Calculated properties

Crystal	Space group	Case	Theory	Theoretical band gap [eV]
(100) SrLa4Te5 surface	I4/mmm	4.5 Å thick	DFT-HSE06	0.00
(110) BaSrPt surface	F-43m	21.0 Å thick	HLE17	0.00